Computed values

Crystal & Space group & Case & Theory & Bader charge of one N atom 3.8 Å from the defect center [e] & Bader charge of one N atom 3.9 Å from the defect center [e] & Bader charge of one N atom 4.1 Å from the defect center [e] & Bader charge of one N atom 4.4 Å from the defect center [e] \\
\hline
beta-silicon nitride & P6₃/m, #176 & Si-on-N antisite defect neighboring the N vacancy, N site (3 × Si, 1.73–1.74 Å), q = -2 & DFT (r2SCAN) & -2.29 & -2.33 & -2.31 & -2.30 \\